MoSe2, doped with 10^15.8 cm⁻³ Sb, grown at 1100 °C with anion share 0.4 by VASP (PBEsol) (remark: in holes, at the solubility limit) -> log10 of the doping limit per cm³ 18.40
GaAs doped to 10^19.3 cm⁻³ with zinc, grown at 900 °C in 10^−3 bar of hydrogen with the anion chemical potential a fraction 0.45 of the way from the anion-poor to the anion-rich limit, and subsequently annealed at 350 °C by VASP (PBEsol) -> log10 of the holes per cm³ 19.30, acceptor level 0.0212 eV, log10 of the compensating charge per cm³ 14.22, supersaturation -0.727 eV
U2SiAs in C2/m by DFT-r2SCAN -> density 10.26 g/cm³, cohesive energy 5.39 eV/atom, states at Fermi level 0.51 per eV per atom
Cs2PdPt2S4 in Fmmm, species: O2 by r2SCAN+rVV10 -> energy given off on taking up O2 4.94 eV per molecule, mass that the first step takes up as O2 4.8 %